First-principles data

| Compound | Symmetry | System | Theory | Remark | Result |
|---|---|---|---|---|---|
| gaseous IrCp(CO)(OH2)⁻ | - | doublet, in loosely held pieces, anion of: aqua(carbonyl)(cyclopentadienyl)iridium | ωB97X-D3(BJ) | - | zero-point vibrational energy (ZPVE) 3.115 eV |
| [AsCl2(OH)] (solvent: water) | - | trigonal-pyramidal geometry, singlet state | B3LYP-D4/C-PCM with 12 explicit outer waters | - | average bond distance r(As–Cl) 2.262 Å; mean As–OH bond distance 1.774 Å; hydrogen-bond number NHB (donor: solute, acceptor: outer waters) 1; number of hydrogen bonds accepted from outer-sphere water molecules 2 |
| bond-breaking step that turns adsorbed SiHCl into adsorbed SiH plus chlorine adatom on Co/Si-terminated CoSi(100) | - | - | r2SCAN+rVV10//rev-vdW-DF2 | not checked against measurements; the slab's lower magnetic state isn't used | ΔE of reaction with adsorbates at infinite separation 0.20 eV |
| α-quartz SiO2 | P3221 | B on Si's site next to S on O's site, charge -1, C1 symmetry, local vibrational mode: the 2nd highest of 2, in a phonon gap | r2SCAN | may lie within the host's longitudinal optical band | fraction of the mode's kinetic energy localized on the defect's B atom 0.53; fractional contribution of a nearby silicon atom to the kinetic energy of the mode (greater of 2 such contributions) 0.16; mode kinetic energy fraction on the smaller contributor of 2 nearby Si atoms 0.09; mode kinetic energy fraction on O at 1.44 Å from the defect B atom (higher value of 2 such neighbors) 0.04; proportion of the vibrational mode's kinetic energy carried by an O neighbour 1.44 Å away from the B of the defect (lesser share of 2 such neighbours) 0.04; inclination to the c axis of the motion of the boron atom in the defect 73 deg |